DFT results

r2SCAN with HSE06 band edges predicts that Eu on the Zn site in ordered Mg0.5Zn0.5S (space group P-4m2, no. 115) (in the growth that favours it most) has a defect formation energy E^f for a mid-gap Fermi level of 1.31 eV.
r2SCAN with HSE06 band edges predicts that an Ag vacancy defect in BeAg2GeSe4 (space group I-4, no. 82) (site 2a at 0 0 0, in the growth that favours it most) has a defect formation energy E^f for a mid-gap Fermi level of 0.06 eV.
r2SCAN+rVV10 with HSE06 band edges gives Se vacancy in Cd2SeS (space group P3m1) (in the growth that favours it most) (remark: further charges may be stable) a defect formation energy E^f for a mid-gap Fermi level of 1.06 eV.
r2SCAN+rVV10 with HSE06 band edges predicts that Sr vacancy in SrCa2Se3 (space group P-3m1) (in the growth that favours it most) has a defect formation energy E^f for a mid-gap Fermi level of 0.78 eV.